free-standing (101) slab of tetragonal (P42/nmc) HfO₂ with 6 cation layers, Miller indices based on a 3.6 × 3.6 × 5.2 Å unit cell, unpassivated, 2 Y_Hf + 1 V_O per 45 Å² cell, Y in the surface cation layer / one-shot HSE06 on r2SCAN+rVV10 orbitals and geometries (remark: the same calculation in r2SCAN+rVV10 missed its lab check; the doped film is only metastable; the doped film is only metastable with the dopants in the middle) / segregation energy from the film's middle (negative if favorable): -0.666 eV per Y